Calculated properties

Al2PSb (P-4m2) | SevenNet-0 (machine-learned potential) | incompressibility: 68 GPa